- aqueous oxidation of the Si-P bond of SiH2(OH)-PH2 (a cluster model of phosphorus-doped silicon) by H2O2 with F⁻, 3 more explicit waters, c(etchant) = 1 mol/L, etchant preassembled, oxidation in multiple steps: ωB97M-V/SMD//B3LYP-D4 (remark: this method missed its lab check) electronic energy of the entrance-channel complex relative to the separated-reactant asymptote -41.2 kJ mol⁻¹, electronic energy of the first transition state (Si–O bond formation with hydrogen transfer) with respect to the isolated reactants 5.1 kJ mol⁻¹, electronic energy of the intermediate (IM, adduct) relative to the separated-reactant asymptote 3.1 kJ mol⁻¹, electronic energy of the second transition state relative to the separated reactants (P-O forms, Si-P breaks, O-O breaks and 2 H transfers) 36.0 kJ/mol, relative electronic energy of the product complex (separated reactants set to zero) -457.3 kJ mol⁻¹
- cleavage of the Si-O bond in Si(CH2CH2CF3)(OH)2-OSiH3 by aqueous OH⁻, a cluster model for low-k dielectrics and silane monolayers, 3 additional explicit water molecules, 1 M etchant, associative mechanism: ωB97M-V/SMD//B3LYP-D4 (remark: this method missed its lab check) electronic energy of the entrance-channel complex relative to the separated-reactant asymptote -87.4 kJ mol⁻¹, electronic energy of the Si–O bond-forming first transition state with respect to the separated reactants -36.4 kJ mol⁻¹, electronic energy of the intermediate (IM, adduct) relative to the separated-reactant asymptote -68.7 kJ mol⁻¹, second-step (Si–O bond scission) transition-state electronic energy relative to the reactants at infinite separation -51.5 kJ mol⁻¹, relative electronic energy of the product complex (separated reactants set to zero) -85.8 kJ mol⁻¹
- aqueous oxidation of the Si-Si bond of Si(OH)3-SiH2BH3⁻ (a cluster model of boron-doped silicon) by peracetic acid, 3 additional explicit water molecules, 1 M etchant, stepwise oxidation: ωB97M-V/SMD//B3LYP-D4 (remark: this method missed its lab check) electronic energy of the entrance-channel complex relative to the separated-reactant asymptote -51.7 kJ mol⁻¹, electronic energy of the Si–O bond-forming first transition state with respect to the separated reactants 11.5 kJ mol⁻¹, ΔE_elec of the first intermediate (adduct) vs. separated reactants 9.7 kJ mol⁻¹, electronic energy of the hydrogen-transfer transition state (TS2) referenced to the infinitely separated reactants 8.9 kJ mol⁻¹, INT2 (adduct) electronic energy relative to infinitely separated reactants -10.6 kJ mol⁻¹, electronic energy of the third transition state relative to the separated reactants (Si-O forms, Si-Si breaks, O-O breaks and 2 H transfers) 14.5 kJ/mol
- aqueous cleavage of the Si-Si bond of Si(OH)3-SiH2PH2 (a cluster model of phosphorus-doped silicon) by HF, 3 additional explicit water molecules, 1 M etchant, associative mechanism: ωB97M-V/SMD//B3LYP-D4 (remark: this method missed its lab check) electronic energy of the entrance-channel complex relative to the separated-reactant asymptote -30.0 kJ mol⁻¹, electronic energy of the Si–F bond-forming first transition state with respect to the separated reactants -7.5 kJ mol⁻¹, ΔE_elec of the first intermediate (adduct) vs. separated reactants -31.2 kJ mol⁻¹, electronic energy of the second transition state (Si–Si bond breaking) with respect to the isolated reactants 10.2 kJ mol⁻¹, electronic energy ΔE of intermediate 2 (after bond scission, with a new group bound to the centre) referenced to the free reactants -6.1 kJ mol⁻¹, electronic energy of the hydrogen-transfer transition state (TS3) referenced to the infinitely separated reactants 4.5 kJ mol⁻¹
- Si–N bond cleavage in Si(CH3)2(NH2)-NHSiH3 (SiCN cluster model) by HF with H3PO4 in aqueous solution, associative reaction path, 1 M etchant as a preformed complex, 3 added explicit waters: ωB97M-V/SMD//B3LYP-D4 (remark: this method missed its lab check) electronic energy of the entrance-channel complex relative to the separated-reactant asymptote -95.0 kJ mol⁻¹, electronic energy of the first transition state (Si–F bond formation with hydrogen transfer) with respect to the isolated reactants -67.2 kJ mol⁻¹, ΔE_elec of the first intermediate (adduct) vs. separated reactants -99.7 kJ mol⁻¹, electronic energy of the hydrogen-transfer transition state (TS2) referenced to the infinitely separated reactants -97.6 kJ mol⁻¹, INT2 (adduct) electronic energy relative to infinitely separated reactants -131.1 kJ mol⁻¹, relative electronic energy of the product complex (separated reactants set to zero) -120.4 kJ mol⁻¹
- SiF3-C6H5 cluster (modelling a low-k film, as deposited or after a plasma) undergoing Si-C bond cleavage by HF2⁻ in water, 3 additional explicit water molecules, 1 M etchant, associative mechanism: ωB97M-V/SMD//B3LYP-D4 (remark: this method missed its lab check) electronic energy of the entrance-channel complex relative to the separated-reactant asymptote -28.9 kJ mol⁻¹, ΔE_elec of the first intermediate (adduct) vs. separated reactants -81.0 kJ mol⁻¹, ΔE_TS2 vs. isolated reactants, Si-F formation + H transfer -54.5 kJ mol⁻¹, INT2 (adduct) electronic energy relative to infinitely separated reactants -77.6 kJ mol⁻¹, Eel(TS3, Si–C breaking and H transfer) − Eel(separated reactants) 9.5 kJ mol⁻¹, relative electronic energy of the product complex (separated reactants set to zero) -179.8 kJ mol⁻¹
- NH3-facilitated splitting of the BF2-OSi(OH)3 cluster (borosilicate glass model) at its B-O linkage by a water molecule in aqueous medium, 3 additional explicit water molecules, 1 M etchant, associative mechanism: ωB97M-V/SMD//B3LYP-D4 (remark: this method missed its lab check) electronic energy of the entrance-channel complex relative to the separated-reactant asymptote -59.6 kJ mol⁻¹, ΔE_elec of the first intermediate (adduct) vs. separated reactants -159.4 kJ mol⁻¹, electronic energy of the hydrogen-transfer transition state (TS2) referenced to the infinitely separated reactants -85.9 kJ mol⁻¹, INT2 (adduct) electronic energy relative to infinitely separated reactants -93.5 kJ mol⁻¹, relative electronic energy of the product complex (separated reactants set to zero) -154.8 kJ mol⁻¹
- H3PO4 attack on cluster-modeled low-k organosilicate (Si(CH3)(OH)2-OSiH3) in water with Si-O bond rupture, 1 M etchant, no further explicit water, direct path not via an adduct: ωB97M-V/SMD//B3LYP-D4 (remark: this method missed its lab check) electronic energy of the entrance-channel complex relative to the separated-reactant asymptote -44.1 kJ mol⁻¹, electronic energy of the transition state relative to the separated reactants (Si-O forms, Si-O breaks and H transfer) 36.8 kJ/mol, relative electronic energy of the product complex (separated reactants set to zero) -32.9 kJ mol⁻¹